Simulation summary

## hafnium in P63/mmc, #194, interstitial Pd (Pd_i) diffusion
r2SCAN results
remark: not checked against measurements; activation energies built on it missed their lab check
migration energy in the (001) plane: 0.03 eV
migration energy for three-dimensional diffusion: 0.07 eV

## tantalum hemicarbide in P-3m1, #164, vacancy-mediated migration of vanadium, substituting for Ta, as a complex with a vacant Ta site
PBEsol on r²SCAN geometries results
remark: not checked against measurements; activation energies built on it missed their lab check
migration energy in the (001) plane: 3.26 eV
upper bound on the 3D migration barrier: 4.69 eV
energy of the highest solute–vacancy exchange transition state above the lowest-energy solute–vacancy pair: 3.23 eV

## rhodium silicide in Pnma, #62, interstitial Mn (Mn_i) diffusion, lattice parameters b < a < c
r2SCAN results
remark: not checked against measurements
migration energy along [010]: 0.59 eV
migration energy in the (100) plane: 0.79 eV
migration energy for three-dimensional diffusion: 1.42 eV
formation energy of the highest transition state for Mn migration, referenced to bulk Mn: 3.23 eV

## niobium nitride (Nb4N3) in I4/mmm, #139, vacancy-mediated migration of Pt, substituting for Nb, as a complex with a vacant Nb site
RPBE on r²SCAN geometries results
remark: not checked against measurements; activation energies built on it missed their lab check
migration energy in the (001) plane: 3.55 eV
upper bound on the 3D migration barrier: 3.85 eV
energy of the highest solute–vacancy exchange transition state above the lowest-energy solute–vacancy pair: 1.73 eV